Calculated properties

compound & symmetry & case & theory & calculated bandgap [eV] \\
\hline
LuBiO4 & P2/c & - & r2SCAN & 1.0 \\
SnGeBi2Te5 & R3m & +1.6% uniaxial strain along [1-100] & HSE06 & 0.3 \\
Cu1 Ge1 P1 S1 & No. 160 & - & LDA & 0.0 \\
Ac1 Cu1 F6 & No. 12 & - & r2SCAN+rVV10 & 2.0 \\